Calculated properties

[r2SCAN+rVV10] Tl4CdI6 (P4/mnc): phonon contribution to the Helmholtz free energy (T = 50 K) = 7 meV/atom, phonon contribution to the Helmholtz free energy (T = 100 K) = -7 meV/atom, phonon contribution to the Helmholtz free energy (T = 200 K) = -51 meV/atom, phonon contribution to the Helmholtz free energy (T = 298 K) = -107 meV/atom, phonon contribution to the Helmholtz free energy (T = 600 K) = -323 meV/atom, phonon contribution to the Helmholtz free energy (T = 1000 K) = -671 meV/atom
[r2SCAN+U] Ca2VO3 (Immm): phonon contribution to the Helmholtz free energy (T = 50 K) = 58 meV/atom, phonon contribution to the Helmholtz free energy (T = 100 K) = 58 meV/atom, phonon contribution to the Helmholtz free energy (T = 200 K) = 50 meV/atom, phonon contribution to the Helmholtz free energy (T = 298 K) = 35 meV/atom, phonon contribution to the Helmholtz free energy (T = 600 K) = -51 meV/atom, phonon contribution to the Helmholtz free energy (T = 1000 K) = -221 meV/atom
[r2SCAN] TiCrAs (P-62m): phonon contribution to the Helmholtz free energy (T = 50 K) = 38 meV/atom, phonon contribution to the Helmholtz free energy (T = 100 K) = 36 meV/atom, phonon contribution to the Helmholtz free energy (T = 200 K) = 22 meV/atom, phonon contribution to the Helmholtz free energy (T = 298 K) = -2 meV/atom, phonon contribution to the Helmholtz free energy (T = 600 K) = -117 meV/atom, phonon contribution to the Helmholtz free energy (T = 1000 K) = -330 meV/atom
[r2SCAN] Na3BS3 (C2/c): phonon contribution to the Helmholtz free energy (T = 50 K) = 45 meV/atom, phonon contribution to the Helmholtz free energy (T = 100 K) = 41 meV/atom, phonon contribution to the Helmholtz free energy (T = 200 K) = 24 meV/atom, phonon contribution to the Helmholtz free energy (T = 298 K) = -3 meV/atom, phonon contribution to the Helmholtz free energy (T = 600 K) = -124 meV/atom, phonon contribution to the Helmholtz free energy (T = 1000 K) = -344 meV/atom
[r2SCAN] SrSi6 (Cmcm): phonon contribution to the Helmholtz free energy (T = 50 K) = 47 meV/atom, phonon contribution to the Helmholtz free energy (T = 100 K) = 45 meV/atom, phonon contribution to the Helmholtz free energy (T = 200 K) = 32 meV/atom, phonon contribution to the Helmholtz free energy (T = 298 K) = 11 meV/atom, phonon contribution to the Helmholtz free energy (T = 600 K) = -96 meV/atom, phonon contribution to the Helmholtz free energy (T = 1000 K) = -295 meV/atom
[r2SCAN+U] NiAu2F8 (P21/c): phonon contribution to the Helmholtz free energy (T = 50 K) = 52 meV/atom, phonon contribution to the Helmholtz free energy (T = 100 K) = 49 meV/atom, phonon contribution to the Helmholtz free energy (T = 200 K) = 35 meV/atom, phonon contribution to the Helmholtz free energy (T = 298 K) = 11 meV/atom, phonon contribution to the Helmholtz free energy (T = 600 K) = -98 meV/atom, phonon contribution to the Helmholtz free energy (T = 1000 K) = -300 meV/atom
[r2SCAN] NZP-type CdZr4(PO4)6: phonon contribution to the Helmholtz free energy (T = 50 K) = 90 meV/atom, phonon contribution to the Helmholtz free energy (T = 100 K) = 88 meV/atom, phonon contribution to the Helmholtz free energy (T = 200 K) = 80 meV/atom, phonon contribution to the Helmholtz free energy (T = 298 K) = 65 meV/atom, phonon contribution to the Helmholtz free energy (T = 600 K) = -13 meV/atom, phonon contribution to the Helmholtz free energy (T = 1000 K) = -167 meV/atom
[r2SCAN] rhombohedral SrLaON (R3m, #160): phonon contribution to the Helmholtz free energy (T = 50 K) = 40 meV/atom, phonon contribution to the Helmholtz free energy (T = 100 K) = 37 meV/atom, phonon contribution to the Helmholtz free energy (T = 200 K) = 22 meV/atom, phonon contribution to the Helmholtz free energy (T = 298 K) = -4 meV/atom, phonon contribution to the Helmholtz free energy (T = 600 K) = -122 meV/atom, phonon contribution to the Helmholtz free energy (T = 1000 K) = -338 meV/atom
[r2SCAN] monoclinic YBiO4 (P2_1/c, #14): phonon contribution to the Helmholtz free energy (T = 50 K) = 60 meV/atom, phonon contribution to the Helmholtz free energy (T = 100 K) = 58 meV/atom, phonon contribution to the Helmholtz free energy (T = 200 K) = 48 meV/atom, phonon contribution to the Helmholtz free energy (T = 298 K) = 30 meV/atom, phonon contribution to the Helmholtz free energy (T = 600 K) = -63 meV/atom, phonon contribution to the Helmholtz free energy (T = 1000 K) = -242 meV/atom
[r2SCAN] orthorhombic Ba2HfOS3 (Immm, #71): phonon contribution to the Helmholtz free energy (T = 50 K) = 33 meV/atom, phonon contribution to the Helmholtz free energy (T = 100 K) = 29 meV/atom, phonon contribution to the Helmholtz free energy (T = 200 K) = 9 meV/atom, phonon contribution to the Helmholtz free energy (T = 298 K) = -21 meV/atom, phonon contribution to the Helmholtz free energy (T = 600 K) = -157 meV/atom, phonon contribution to the Helmholtz free energy (T = 1000 K) = -395 meV/atom
[r2SCAN] monoclinic Mg5CdS6 (C2/m, #12): phonon contribution to the Helmholtz free energy (T = 50 K) = 39 meV/atom, phonon contribution to the Helmholtz free energy (T = 100 K) = 37 meV/atom, phonon contribution to the Helmholtz free energy (T = 200 K) = 23 meV/atom, phonon contribution to the Helmholtz free energy (T = 298 K) = 0.0 meV/atom, phonon contribution to the Helmholtz free energy (T = 600 K) = -114 meV/atom, phonon contribution to the Helmholtz free energy (T = 1000 K) = -325 meV/atom
[r2SCAN] monoclinic La2ScInO6 (P2_1/c, #14): phonon contribution to the Helmholtz free energy (T = 50 K) = 55 meV/atom, phonon contribution to the Helmholtz free energy (T = 100 K) = 53 meV/atom, phonon contribution to the Helmholtz free energy (T = 200 K) = 42 meV/atom, phonon contribution to the Helmholtz free energy (T = 298 K) = 23 meV/atom, phonon contribution to the Helmholtz free energy (T = 600 K) = -75 meV/atom, phonon contribution to the Helmholtz free energy (T = 1000 K) = -262 meV/atom
[r2SCAN] rhombohedral CuSiAsS (R3m, #160): phonon contribution to the Helmholtz free energy (T = 50 K) = 44 meV/atom, phonon contribution to the Helmholtz free energy (T = 100 K) = 41 meV/atom, phonon contribution to the Helmholtz free energy (T = 200 K) = 26 meV/atom, phonon contribution to the Helmholtz free energy (T = 298 K) = 1 meV/atom, phonon contribution to the Helmholtz free energy (T = 600 K) = -114 meV/atom, phonon contribution to the Helmholtz free energy (T = 1000 K) = -324 meV/atom
[r2SCAN+U] DyCrTeO6 (P-31c): phonon contribution to the Helmholtz free energy (T = 50 K) = 73 meV/atom, phonon contribution to the Helmholtz free energy (T = 100 K) = 72 meV/atom, phonon contribution to the Helmholtz free energy (T = 200 K) = 64 meV/atom, phonon contribution to the Helmholtz free energy (T = 298 K) = 50 meV/atom, phonon contribution to the Helmholtz free energy (T = 600 K) = -29 meV/atom, phonon contribution to the Helmholtz free energy (T = 1000 K) = -188 meV/atom
[r2SCAN+rVV10] monoclinic arsenious oxide (P2_1, #4): phonon contribution to the Helmholtz free energy (T = 50 K) = 66 meV/atom, phonon contribution to the Helmholtz free energy (T = 100 K) = 63 meV/atom, phonon contribution to the Helmholtz free energy (T = 200 K) = 50 meV/atom, phonon contribution to the Helmholtz free energy (T = 298 K) = 30 meV/atom, phonon contribution to the Helmholtz free energy (T = 600 K) = -67 meV/atom, phonon contribution to the Helmholtz free energy (T = 1000 K) = -250 meV/atom
[r2SCAN] monoclinic calcium heptafluorotantalate (P2_1/m, #11): phonon contribution to the Helmholtz free energy (T = 50 K) = 55 meV/atom, phonon contribution to the Helmholtz free energy (T = 100 K) = 53 meV/atom, phonon contribution to the Helmholtz free energy (T = 200 K) = 41 meV/atom, phonon contribution to the Helmholtz free energy (T = 298 K) = 21 meV/atom, phonon contribution to the Helmholtz free energy (T = 600 K) = -79 meV/atom, phonon contribution to the Helmholtz free energy (T = 1000 K) = -269 meV/atom
[r2SCAN] orthorhombic TiO(SO4)·H2O (P2_12_12_1, #19): phonon contribution to the Helmholtz free energy (T = 50 K) = 134 meV/atom, phonon contribution to the Helmholtz free energy (T = 100 K) = 132 meV/atom, phonon contribution to the Helmholtz free energy (T = 200 K) = 125 meV/atom, phonon contribution to the Helmholtz free energy (T = 298 K) = 112 meV/atom, phonon contribution to the Helmholtz free energy (T = 600 K) = 43 meV/atom, phonon contribution to the Helmholtz free energy (T = 1000 K) = -95 meV/atom
[r2SCAN+U] CoPdF6 (R-3): phonon contribution to the Helmholtz free energy (T = 50 K) = 56 meV/atom, phonon contribution to the Helmholtz free energy (T = 100 K) = 55 meV/atom, phonon contribution to the Helmholtz free energy (T = 200 K) = 44 meV/atom, phonon contribution to the Helmholtz free energy (T = 298 K) = 25 meV/atom, phonon contribution to the Helmholtz free energy (T = 600 K) = -70 meV/atom, phonon contribution to the Helmholtz free energy (T = 1000 K) = -254 meV/atom
[r2SCAN] Heusler Fe2VSn: phonon contribution to the Helmholtz free energy (T = 50 K) = 35 meV/atom, phonon contribution to the Helmholtz free energy (T = 100 K) = 33 meV/atom, phonon contribution to the Helmholtz free energy (T = 200 K) = 18 meV/atom, phonon contribution to the Helmholtz free energy (T = 298 K) = -8 meV/atom, phonon contribution to the Helmholtz free energy (T = 600 K) = -128 meV/atom, phonon contribution to the Helmholtz free energy (T = 1000 K) = -347 meV/atom
[r2SCAN] monoclinic Sr2HfSnO6 (P2_1/c, #14): phonon contribution to the Helmholtz free energy (T = 50 K) = 57 meV/atom, phonon contribution to the Helmholtz free energy (T = 100 K) = 55 meV/atom, phonon contribution to the Helmholtz free energy (T = 200 K) = 44 meV/atom, phonon contribution to the Helmholtz free energy (T = 298 K) = 24 meV/atom, phonon contribution to the Helmholtz free energy (T = 600 K) = -74 meV/atom, phonon contribution to the Helmholtz free energy (T = 1000 K) = -261 meV/atom
[r2SCAN] monoclinic YAgW2O8 (C2/m, #12): phonon contribution to the Helmholtz free energy (T = 50 K) = 67 meV/atom, phonon contribution to the Helmholtz free energy (T = 100 K) = 64 meV/atom, phonon contribution to the Helmholtz free energy (T = 200 K) = 52 meV/atom, phonon contribution to the Helmholtz free energy (T = 298 K) = 33 meV/atom, phonon contribution to the Helmholtz free energy (T = 600 K) = -62 meV/atom, phonon contribution to the Helmholtz free energy (T = 1000 K) = -243 meV/atom
[r2SCAN] PdS2O7 (P21/c): phonon contribution to the Helmholtz free energy (T = 50 K) = 94 meV/atom, phonon contribution to the Helmholtz free energy (T = 100 K) = 92 meV/atom, phonon contribution to the Helmholtz free energy (T = 200 K) = 83 meV/atom, phonon contribution to the Helmholtz free energy (T = 298 K) = 67 meV/atom, phonon contribution to the Helmholtz free energy (T = 600 K) = -12 meV/atom, phonon contribution to the Helmholtz free energy (T = 1000 K) = -167 meV/atom
[r2SCAN] monoclinic rubidium lanthanum tungstate (C2/m, #12): phonon contribution to the Helmholtz free energy (T = 50 K) = 65 meV/atom, phonon contribution to the Helmholtz free energy (T = 100 K) = 63 meV/atom, phonon contribution to the Helmholtz free energy (T = 200 K) = 51 meV/atom, phonon contribution to the Helmholtz free energy (T = 298 K) = 31 meV/atom, phonon contribution to the Helmholtz free energy (T = 600 K) = -65 meV/atom, phonon contribution to the Helmholtz free energy (T = 1000 K) = -248 meV/atom
[r2SCAN+U] monoclinic Zn2MnO3 (Cc, #9): phonon contribution to the Helmholtz free energy (T = 50 K) = 57 meV/atom, phonon contribution to the Helmholtz free energy (T = 100 K) = 55 meV/atom, phonon contribution to the Helmholtz free energy (T = 200 K) = 44 meV/atom, phonon contribution to the Helmholtz free energy (T = 298 K) = 25 meV/atom, phonon contribution to the Helmholtz free energy (T = 600 K) = -73 meV/atom, phonon contribution to the Helmholtz free energy (T = 1000 K) = -258 meV/atom